Calculated properties

transition-state theory on rev-vdW-DF2//r2SCAN+rVV10 (no better than guessing on published processes) predicts that the initial uptake of HfCl4 after the inhibitor acetylacetone (enol) (100 Pa; a full layer wherever it stays) on bare platinum(111) versus amorphous SiO2, OH coverage 4.1 nm⁻² (partial pressure of the precursor: 10 Pa) (remark: this method missed its lab check on sticking probabilities; first steps on ideal surfaces, not a film's selectivity; one patch of a glass that a learned potential made; the slab has a lower form; this approach missed its lab check on selectivity) has a log10 of the uptake rate on Pt(111) over that on SiO2 (150 °C) of -2.8, a log10 of the uptake rate on Pt(111) over that on SiO2 (250 °C) of -2.7 and a log10 of the uptake rate on Pt(111) over that on SiO2 (350 °C) of -2.3.